When Fe interstitial migration in indium sesquioxide (bixbyite, 2+ charge state, unpaired electrons: 4) is calculated with HSE (remark: this method missed its lab check), the barrier to long-range migration in 3D is 0.56 eV. We ran r²SCAN on the (201) surface of Ag2VO2(PO4) (C2/m) (ending in 2 Ag over O, from the bulk band edges) and found that its electron affinity is 4.74 eV. We ran r²SCAN+rVV10 on Au2ReCl8 (P-1) and found that its layer thickness between outermost atomic planes is 3.20 Å, its interlayer spacing in the crystal is 4.73 Å and its closest interlayer contact distance is 3.23 Å. We ran r²SCAN+rVV10 with HSE06 band edges on Sr on Ag's site in AgCd2InS4 (I-42m) (in the growth that favours it most) and found that its formation energy at the VBM for charge state +1 is 0.17 eV and its formation energy at the VBM for charge state 0 is 1.90 eV. We ran r²SCAN with HSE06 band edges on the point defect H_i in ILaO9V2 (Pbcm, orthorhombic) (remark: further charges may be stable) and found that its unpaired electron number in the q = +1 state is 0.00 and its unpaired electron number in the q = 0 state is 1. We ran DD-RSH-CAM on the point defect F_Se in aluminium selenide (Cc, monoclinic) (Wyckoff position 4a (0.2, 0.09, 0.63)) and found that its (+/−) thermodynamic transition level above the valence band edge is 2.27 eV and its (+/−) thermodynamic transition level below the conduction band edge is 1.23 eV. We ran r²SCAN+rVV10 with HSE06 band edges on the point defect N_S in AgCdInS3 (Cm, monoclinic) (2a site (0.17, 0, 0.91), most favorable growth conditions for the defect) (remark: further charges may be stable) and found that its formation energy at the VBM for charge state -1 is 4.04 eV. We ran r²SCAN+rVV10 on the thallous iodide(001) surface (Cmcm, orthorhombic) (outermost layer half a layer of TlI, subsurface TlI) and found that its computed Eg,surf is 2.40 eV.